First-principles data

substitutional N at the O site in amorphous InGaZnO$_4$ quenched at 3 K/ps, at an O site with original Ga–O bond lengths of 1.89, 1.89 and 1.92 Å
functional: HSE06
remark: a learned potential made the glass; not checked against measurements, and a related check on crystals missed; one site in one model
O vacancy filling energy relative to ½N$_2$ (q = 0 empty, q = -1 filled, E$_F$ at the CBM, negative if exothermic): -0.13 eV
O vacancy filling energy relative to ½N$_2$ (q = +2 empty, q = -1 filled, E$_F$ at the CBM, negative if exothermic): 1.46 eV